Calculated properties

Cd2Zn2S3Se (Amm2); PET-MAD-S 1.6 (machine-learned potential) (remark: without LO-TO splitting); highest zone-center phonon frequency 312 cm⁻¹
rhombohedral Bi2Se3, uniaxial ε_[11-20] = +2.4%, ε_⊥ = 0; r2SCAN+D3(BJ); energy relative to the unstrained cell 4.260 meV/atom; uniaxial stress, positive in tension 1.926 GPa